Within r2SCAN, a (110)-oriented film of MgTe (magnesium telluride) (film thickness ~12 Å) is found to have an ionization potential (IP) of 4.9 eV.

Within HSE06@PBE, a sheet of Ga2TeSe (P63mc) (2 layers) (remark: doubtful) is found to have an EA of 4.2 eV.

Ca2Cl3Br (P-6m2, hexagonal) was studied in PBEsol, where its calculated minimum vertical band gap equals 4.041 eV.

Within LDA, a C_N center in Mg2SnSiN4 (I-4, tetragonal) (1-in-16 replacement) (remark: doubtful: it includes the strain energy of another functional's geometry) is found to have an energy of substitution of 4.8 eV.

Al2PSb (R3m, rhombohedral) was studied in HSE06, where its calculated bandgap equals 1.1 eV.

Within SevenNet-0 (machine-learned potential), LaY2AlO6 (Cmc2_1, orthorhombic) is found to have a transverse acoustic velocity vT in polycrystalline form of 3.154 km s⁻¹ and a θD from the mean sound velocity of 434.4 K.

A neutral Sb_P center in Ga2PSb (P-4m2, tetragonal) (32-atom supercell, elemental reference states) was studied in SevenNet-0 (machine-learned potential), where its formation enthalpy equals 0.6 eV.

A Si_Ga center in GaAl7 (Cmmm, orthorhombic) (1-in-4 replacement) was studied in PBEsol, where its length of lattice vector a equals 8.181 Å, its cell length b equals 11.25 Å, its c lattice constant equals 2.814 Å, its mean dopant–neighbour distance over the 12 closest atoms equals 2.823 Å and its volume change per atom equals -0.634 %.

Within WC, CsCl-type TmZn(110) (t_film = 4.9 Å) is found to have a D(E) averaged from about 0.2 eV below to about 0.2 eV above EF of 5.751 states/eV per atom, a spin polarisation in the vicinity of the Fermi level of -86.71 % and a highest spin magnetic moment among all atomic sites of 1.190 Bohr magnetons.

A neutral O vacancy in BaTaSbO6 (P312) (27-atom cell, from the pure elements) was studied in MACE-MPA-0 (machine-learned potential), where its formation enthalpy equals 3.6 eV.

Within rev-vdW-DF2, CdNi2Br6 (C2/m, monoclinic) is found to have an average volume per atom of 25 A^3/atom.

Measurements on ZrO2 (phase not stated) find an electron affinity of 2.5 eV. Within HSE06@PBE, monoclinic zirconia(001) (t_film = 10.6 Å) is found to have an EA of 2.5 eV.